First-principles data

Si, calcium interstitial defect (Caᵢ), charge 0, spin 1, about C3v symmetry, nucleus: Si with 4 Si at 2.35 to 2.36 Å, 5.99 Å from the atom with the most spin, mean of 3 alike by DD-PBE0 on HSE06 geometries (remark: probably depends on the cell's size; rough, as it's sensitive to the k-mesh; the isotropic part lacks core polarization) → isotropic ²⁹Si hyperfine coupling a -12.4 MHz, axial ²⁹Si hyperfine coupling b (A∥ = a + 2b) -0.10 MHz
4H-SiC, pair made of substitutional nitrogen on the carbon site and substitutional sulfur on the carbon site (N_C–S_C), 4H polytype, charge 0, spin 1/2, on the hexagonal site of C and the quasi-cubic site of C, about Cs symmetry, nucleus: Si with 4 C at 1.88 to 1.90 Å, 2.75 Å from the atom with the most spin by HSE06 (remark: probably depends on the cell's size; rough, as it's sensitive to the k-mesh; the isotropic part lacks core polarization) → isotropic ²⁹Si hyperfine coupling a -25.8 MHz, axial ²⁹Si hyperfine coupling b (A∥ = a + 2b) -1.83 MHz